Simulation summary

| Compound | Symmetry | System | Method | H⁺ formation energy at the hydrogen donor level [eV] |
|---|---|---|---|---|
| In4Sn3O12 | P-1 | interstitial H | derived from HSE06, and from a hydrogen-like model (on r²SCAN's band mass), and from the study of a defect (r²SCAN, against HSE06's band edges) | 0.77 |
| Bi₃InO₆ | R-3 | Hᵢ | derived from HSE06, and from the study of a defect (r²SCAN, against HSE06's band edges) | 1.29 |